Crystal; Theory; Triplet above the ground state [eV]
hBN with C on B(0,0) B(1,0) B(1,1) B(2,1) N(-1,0) N(0,-1) N(0,0) N(1,1) at (+1, 0)% strain; ΔSCF with r2SCAN; 0.725